Computed values

Compound & Space group & Case & Functional & Average outward movement of the atoms coordinating the defect site [angstrom] & Maximum atomic displacement in the host lattice [angstrom] \\
\hline
BaLaNO & Pmc2_1, #26 & neutral O-site vacancy, periodic cell with 32 atoms & HSE06 hybrid DFT & 0.129 & 0.181 \\